Calculated properties

Crystal	Symmetry	Case	Functional	Ionization potential [eV]
Al2SeS	-	sheet	HSE03	6.53
monoclinic GaAlNP	Cm	(010) surface, 3.5 Å film	HSE06@PBE	6.43